First-principles data

LAK on r2SCAN geometries run on amorphous InGaZnO4, O atom (bonded to 1 In, 1 Ga and 1 Zn at 1.86 to 2.21 Å), defect-free, quenched sample 4 (remark: such values missed their lab check; a learned potential made the glass) finished: ¹⁷O C_Q = -2.90 MHz